Calculated properties

Q: What does DFT-r2SCAN give for In<sub>2</sub>S<sub>3</sub> [R-3c, #167] (biaxially strained by -3% in the (11-20) plane, cell otherwise fixed)?
A: The lowest q = 0 optical phonon frequency ν<sub>opt</sub> (minus sign if imaginary) is 66.56 1/cm.

Task: estimate the PET-OMat-S (machine-learned potential) result for B6PAs3Sb2 [P3m1].
Answer: lowest q = 0 optical phonon frequency ν<sub>opt</sub> (minus sign if imaginary) 64.72 1/cm, lattice thermal conductivity (κ<sub>xx</sub> + κ<sub>yy</sub> + κ<sub>zz</sub>)/3 at 300 K 180.0 W/(m·K), in-plane (⊥ c) lattice thermal conductivity at 300 K 237.4 W/(m·K), lattice thermal conductivity κ<sub>L</sub> along c at 300 K 65.28 W/(m·K) and isotropic average of the lattice thermal conductivity tensor at 300 K in the absence of isotopic disorder 204.0 W/(m·K)